Mg2HgTe3 in Cc by the study of doping limits (r²SCAN+rVV10, against HSE06's band edges) → n-type doping limit below the conduction-band bottom 0.30 eV, p-type doping limit above the valence-band top 0.25 eV
MgHgCd2S4 in I-42m by the study of doping limits (r²SCAN+rVV10, against HSE06's band edges) → n-type doping limit below the conduction-band bottom -0.16 eV, p-type doping limit above the valence-band top 0.31 eV
Bi3InO6 in R-3 by the study of doping limits (r²SCAN, against HSE06's band edges) → n-type doping limit below the conduction-band bottom 1.16 eV
Ti2Rb2O5 in C2/m by the study of doping limits (r²SCAN, against HSE06's band edges) → n-type doping limit below the conduction-band bottom -0.07 eV, p-type doping limit above the valence-band top 1.08 eV
IrSc3O6 in R-3 by the study of doping limits (r²SCAN, against HSE06's band edges) → n-type doping limit below the conduction-band bottom 2.33 eV, p-type doping limit above the valence-band top -1.21 eV
Li2PO2N in Cmc2_1 by the study of doping limits (r²SCAN, against HSE06's band edges) → n-type doping limit below the conduction-band bottom 2.78 eV, p-type doping limit above the valence-band top 1.56 eV
MgCaSrP2 in Cmc2_1 by the study of doping limits (r²SCAN+rVV10, against HSE06's band edges) → n-type doping limit below the conduction-band bottom -0.43 eV, p-type doping limit above the valence-band top 0.05 eV
Ca2P2S6 in P21/c by the study of doping limits (r²SCAN, against HSE06's band edges) → n-type doping limit below the conduction-band bottom 1.59 eV